compound	space group	method	remark	mixing enthalpy with respect to C2/m Sr$_{5}$MgS$_{6}$ and C2/m Sr$_{5}$MgSe$_{6}$ [meV/atom]
Sr$_{5}$MgSe$_{5}$S	Cm, monoclinic	hybrid DFT (HSE06)	doubtful: it includes the strain energy of another functional's geometry	4.538